First-principles data

The reaction C3H7O* → C3H7* + O* at a full inhibitor layer of isopropanol (bound by iPrOH → C3H7O* + ½ H2; 3.4 per nm²) on bare Cu(111) (1.48 nm² cell) was studied in transition-state theory on r²SCAN+rVV10 (remark: this method missed its lab check on layers' densities and losses; with estimated vibrations), where its logarithmic forward prefactor log10(ν_f/s⁻¹) at 250 °C equals 13.8 and its log10 of the first-order rate constant of the forward reaction in s⁻¹ at 250 °C equals -3.9.